Calculated properties

Calculations on orthorhombic AuV [Pmma] with GGA-PBEsol yield a density of 13.92 g/cm³, a mean distance to the nearest neighbour of 2.699 Å, a lattice constant a of 4.439 Å, a lattice constant b of 2.700 Å, a lattice constant c of 4.936 Å and a mean distance from the Au site to its 12 nearest neighbours of 2.763 Å.

With HSE06 hybrid DFT, we obtain for orthorhombic Al<sub>4</sub>CS<sub>2</sub>O<sub>2</sub> [Cmc2<sub>1</sub>] a density of 2.443 g/cm³, a mean distance to the nearest neighbour of 1.910 Å, a lattice constant a of 6.329 Å, a lattice constant b of 9.446 Å, a lattice constant c of 9.827 Å and a mean distance from O to its 3 nearest neighbours of 1.829 Å.